With PBEsol ΔSCF on r²SCAN+rVV10 geometries, we obtain for an F atom (bonded to W, and to Hf of the surface; F-W 2.15 Å, F-surface Hf 2.13 Å) of intact adsorbed WF6 on HfO2(001) (monoclinic, clean surface) (surface coverage 0.95 nm⁻²) (remark: its lab check passed, but had no case like this; the surface is metastable, as it has a lower form; at best metastable, as a reacted form is lower; a bond of the surface opens) a BE(F 1s) relative to E_vac of the surface prior to adsorption (single-line experimental calibration) of 691.17 eV.